{"compound": "ZrPCl", "space_group": "No. 156", "method": "LDA (VWN)", "remark": "doubtful", "average electron effective mass [mₑ]": 1.07}